Simulation summary

Task: estimate the PBE surface energies in the Wulff construction result for Rh3Ta (L12, Ta richness 0.18).
Answer: area fraction of the dominant facets 33.0 %

Task: estimate the Quantum ESPRESSO (PBE, unrelaxed) result for the RhGa (B2) phase at Ga richness 0.8.
Answer: area fraction of the dominant facets 49.4 %, work function (mean) 4.73 eV and workfunction spread 234 meV